Simulation summary

[SCAN] MoHf2WSe8 (Pmm2, orthorhombic) (remark: doubtful: it includes the strain energy of another functional's geometry): energy of mixing from WMo3Se8 and WHf3Se8 in the Pmm2 structure = 62.26 meV/atom